DFT results

Formula; Functional; W–H distance in the transition state, breaking bond [Å]; ν_imag of the transition state (magnitude, slab frozen) [cm^-1]; net Bader charge on the adsorbate in the activated complex [e]; Change in forward activation energy on including zero-point energy [eV]
reaction WH2(Cp)* → WH(Cp)* + H* on W(110); rev-vdW-DF2; 2.41; 396; -0.51; -0.08